Computed values

Q: What does harmonic transition-state theory on optB88-vdW//rev-vdW-DF2 give for the surface reaction SiH4(ads) + Cl(ads) → SiH3(ads) + HCl(ads) on Si-terminated HfSi(210) (lattice parameters b < c < a) (remark: the same calculation in rev-vdW-DF2 missed its lab check on barriers; the path's real top is probably higher; only an estimate, as no saddle converged; a reactant or product has no intact minimum)?
A: The log10 k_fwd (s⁻¹ per site, unit coverages) at 200 °C is -7.6, the log10 k_fwd (s⁻¹ per site, unit coverages) at 300 °C is -3.9 and the log10 k_fwd (s⁻¹ per site, unit coverages) at 400 °C is -1.3.

Q: What does HSE give for V_As near the interface of coherently strained Al0.25Ga0.75As on GaAs(001) (2.1 angstroms inside the Al0.25Ga0.75As from interface 1, at a site with 1 Al and 3 Ga bonds) (remark: one site in one model; shallow levels aren't counted)?
A: The thermodynamically stable charge state for EF at the GaAs valence band maximum is 1 e and the equilibrium charge state with EF at the conduction band edge of GaAs is -3 e.

Q: What does HISS give for near-interfacial nitrogen vacancy in the Si2N2O/Si(001) system (1.4 Å deep in the a-Si2N2O layer measured from interface 1, bonded to 3 Si) (remark: one site in one model; one charge is only metastable; the same calculation in HSE06 missed its lab check)?
A: The E(+1/0) − EV, with EV of Si is 1.99 eV.

Task: estimate the HSE result for an O vacancy (V_O) near the interface in Al-doped HfO2 on SiO2 on Si(001) (2.3 Å into the amorphous SiO2 from interface 2, the first interface of SiO2 with HfO2, total charge 0, reaction: Si-Si + H2 → Si-H + H-Si) (remark: one path at one site in one model; an end point may not be fully relaxed; the path dips below its start; not checked against measurements).
Answer: initial-state energy on the reaction path, measured from the bare neutral site and isolated H2 0.09 eV